DFT results

Within ωB97M-V//ωB97X-D3(BJ), gaseous Co(SiCl3) (name: (trichlorosilyl)cobalt) (remark: not checked against measurements; a ground state's spin is unsure) is found to have an adiabatic ionization energy (rearranged cation) of 7.99 eV, an adiabatic electron affinity EA_ad of 1.51 eV and an anion vertical detachment energy of 1.71 eV.

Within r2SCAN-D4//ωB97X-D3(BJ), gaseous SiCl2Br2 (name: dibromodichlorosilane) is found to have an adiabatic ionization energy of 10.25 eV.

Within r2SCAN-D4//ωB97X-D3(BJ), gaseous BMe2I (name: iododimethylborane) is found to have an adiabatic ionization energy of 9.03 eV.

Within ωB97M-V//ωB97X-D3(BJ), gaseous CH3CH2CH2CH2CH2CH2CH2 (remark: not checked against measurements) is found to have an adiabatic ionization energy (rearranged cation) of 6.73 eV.

Within B2GP-PLYP-D3(BJ)//ωB97X-D3(BJ), gaseous AlMe2(NH2) (name: amidodimethylaluminium) (remark: not checked against measurements) is found to have an adiabatic ionization energy of 8.95 eV.

Within PBE0-D3(BJ)//ωB97X-D3(BJ), gaseous BHMe (name: hydrido(methyl)boron) is found to have an adiabatic ionization energy of 7.07 eV.

gaseous CN (name: cyano radical) was studied in r2SCAN-D4//ωB97X-D3(BJ), where its adiabatic ionization energy equals 13.90 eV.

gaseous OsI4 (name: osmium tetraiodide) was studied in B2GP-PLYP-D3(BJ)//ωB97X-D3(BJ) (remark: not checked against measurements; the ion may have a lower form), where its adiabatic ionization energy equals 7.77 eV.

gaseous Y(NHMe)2 (name: bis(methylamido)yttrium) was studied in ωB97M-V//ωB97X-D3(BJ) (remark: not checked against measurements), where its adiabatic ionization energy equals 5.21 eV.

gaseous AlF2(NH2) (name: amidodifluoroaluminium) was studied in B2GP-PLYP-D3(BJ)//ωB97X-D3(BJ) (remark: not checked against measurements), where its adiabatic ionization energy equals 10.15 eV, its adiabatic electron affinity EA_ad equals 0.25 eV and its anion vertical detachment energy equals 1.26 eV.

Within ωB97M-V//ωB97X-D3(BJ), gaseous NiFCl (name: chlorofluoronickel) (remark: not checked against measurements; a ground state's spin is unsure) is found to have an adiabatic ionization energy of 11.69 eV.

gaseous BiH (name: bismuth monohydride) was studied in r2SCAN-D4//ωB97X-D3(BJ), where its adiabatic ionization energy equals 8.25 eV.

gaseous Mo(CO)5(N2) (name: pentacarbonyl(dinitrogen)molybdenum) was studied in ωB97M-V//ωB97X-D3(BJ) (remark: not checked against measurements; far from the other functionals), where its adiabatic ionization energy equals 7.74 eV.

gaseous WO2Cl2 (name: dichlorodioxotungsten) was studied in B2GP-PLYP-D3(BJ)//ωB97X-D3(BJ) (remark: not checked against measurements), where its adiabatic ionization energy equals 11.71 eV, its vertical electron affinity equals 1.31 eV, its adiabatic electron affinity EA_ad equals 1.99 eV and its anion vertical detachment energy equals 2.60 eV.

Within ωB97M-V//ωB97X-D3(BJ), gaseous Mo(CF3)Cl4 (name: tetrachloro(trifluoromethyl)molybdenum) (remark: not checked against measurements) is found to have an adiabatic ionization energy (rearranged cation) of 8.23 eV.

gaseous nPrCOOH (name: butyric acid) was studied in ωB97M-V//ωB97X-D3(BJ) (remark: not checked against measurements), where its adiabatic ionization energy (rearranged cation) equals 9.32 eV.

gaseous PClBr2 (name: dibromochlorophosphine) was studied in CCSD(T)//ωB97X-D3(BJ) (remark: not checked against measurements), where its adiabatic ionization energy equals 9.49 eV, its vertical electron affinity equals 0.13 eV, its adiabatic electron affinity EA_ad equals 1.63 eV and its anion vertical detachment energy equals 3.64 eV.

Within B2GP-PLYP-D3(BJ)//ωB97X-D3(BJ), gaseous TiCl3(StBu) (name: (tert-butanethiolato)trichlorotitanium) (remark: not checked against measurements; the ion is at best metastable) is found to have an adiabatic ionization energy of 8.97 eV.

Within ωB97M-V//ωB97X-D3(BJ), gaseous GaMe2(SMe2) (name: (dimethyl sulfide)dimethylgallium) (remark: not checked against measurements) is found to have an adiabatic ionization energy of 4.89 eV.

gaseous AsH2Br (name: bromoarsine) was studied in PBE0-D3(BJ)//ωB97X-D3(BJ) (remark: not checked against measurements), where its adiabatic ionization energy equals 9.56 eV, its adiabatic electron affinity EA_ad equals 1.11 eV and its anion vertical detachment energy equals 2.36 eV.

Within ωB97M-V//ωB97X-D3(BJ), gaseous AlBr2(PMe3) (name: dibromo(trimethylphosphine)aluminium) (remark: not checked against measurements) is found to have an adiabatic ionization energy of 5.55 eV.

Within PBE0-D3(BJ)//ωB97X-D3(BJ), gaseous [Al(NMe2)3]2 (name: tris(dimethylamido)aluminium dimer) (remark: not checked against measurements) is found to have an adiabatic ionization energy (rearranged cation) of 6.53 eV.

gaseous Fe(C4H6) (name: (butadiene)iron) was studied in ωB97M-V//ωB97X-D3(BJ) (remark: not checked against measurements), where its adiabatic ionization energy equals 6.25 eV.

Within ωB97M-V//ωB97X-D3(BJ), gaseous NiCl2(cod) (name: dichloro(1,5-cyclooctadiene)nickel) (remark: not checked against measurements; spin-contaminated) is found to have an adiabatic ionization energy (rearranged cation) of 8.47 eV.